First-principles data

Q: What does r²SCAN give for the (110) surface of tetragonal intermetallic Pt3Ni2Au [P4/mmm] (7.7 Å thick film)?
A: The density of states within about 0.2 eV of the Fermi level is 0.904 states/eV per atom, the spin polarisation near the Fermi level is -48.13 % and the largest spin moment on one atom is 1.067 μB.

Q: What does HSE give for a film with its surfaces parallel to the (100) planes of barium nickel silicide (BaNi2Si) (ca. 10 Å thick, outermost barium exchanged for calcium)?
A: The density of states within about 0.2 eV of the Fermi level is 0.293 states/eV per atom.

Task: estimate the HSE result for the (110) surface of tetragonal intermetallic Sc5RuAu4 [P4/mmm] (9.3 Å thick film).
Answer: density of states within about 0.2 eV of the Fermi level 0.525 states/eV per atom

Q: What does rMS-RPBEl give for the (100) surface of ZrNbSn [I4/mmm] (8.0 Å film)?
A: The density of states within about 0.2 eV of the Fermi level is 1.221 states/eV per atom.

Task: estimate the GGA-PBEsol result for the (0001) surface of hexagonal intermetallic Ni2Sn3 [P63/mmc] (12.4 Å thick film) (remark: doubtful).
Answer: density of states within about 0.2 eV of the Fermi level 0.492 states/eV per atom

Q: What does GGA-PBEsol give for the (001) surface of orthorhombic hafnium chromium nitride (Hf2CrN3) [Immm] (4.6 Å thick film) (remark: doubtful)?
A: The density of states within about 0.2 eV of the Fermi level is 0.533 states/eV per atom and the spin polarisation near the Fermi level is 35.05 %.

Q: What does r2SCAN+SOC give for the (110) surface of tetragonal intermetallic Sc2PdCu2 [I4/mmm] (11.6 Å thick film)?
A: The density of states within about 0.2 eV of the Fermi level is 0.572 states/eV per atom.

Task: estimate the r²SCAN result for the (100) surface of SrZnIn2Sn [I4mm] (9.5 Å film).
Answer: density of states within about 0.2 eV of the Fermi level 0.461 states/eV per atom